crystal	space group	system	method	remark	substitutional energy [eV]
RuCu3Al4	P4/mmm	substitutional In impurity at the Al site (In_Al), substituted fraction x = 1/16	MACE-MPA-0 (machine-learned potential)	-	1.26
CaFePN	P4/nmm	substitutional Zr impurity at the Ca site (Zr_Ca), substituted fraction x = 1/8	PET-OMat-S (machine-learned potential)	-	-0.21
ordered KTe0.5S1.5	P2_1/c	substitutional Nb impurity at the Te site (Nb_Te), substituted fraction x = 1/4	PET-OMat-S+D3(BJ) (machine-learned potential)	-	-2.20
Sr3PtPd8	C2/m	substitutional Cd impurity at the Pd site (Cd_Pd) (7-fold site), substituted fraction x = 1/24	r2SCAN+SOC	doubtful: it includes the strain energy of another functional's geometry	-0.28
La2FeZnC	P4/mmm	substitutional Cd impurity at the Zn site (Cd_Zn), substituted fraction x = 1/6	r²SCAN	doubtful: the cells may be in different spin or electronic states, so their differences needn't come from the stated change	-1.17
Ba2AlTe4	P2_1/m	substitutional As impurity at the Te site (As_Te) (site 1 of 3), substituted fraction x = 1/16	r2SCAN+SOC	doubtful: it includes the strain energy of another functional's geometry	1.88
Sc2C	P-3m1	Fe substituting for Sc, 1 in 18	optB86b-vdW	doubtful: it includes the strain energy of another functional's geometry	1.58
YMo2Si2C	P4/mmm	substitutional Ge impurity at the Si site (Ge_Si), substituted fraction x = 1/16	r2SCAN+SOC	doubtful: it includes the strain energy of another functional's geometry	0.28